According to PBEsol, FeMn<sub>3</sub>Ta<sub>4</sub> in Pmmm, no. 47 has a net spin moment of 0.07 μB per atom.
According to PBEsol, AlPd<sub>3</sub> in Pm-3m, no. 221 has an electronic density of states near the Fermi level (within about 0.4 eV) of 0.721 states/eV per atom.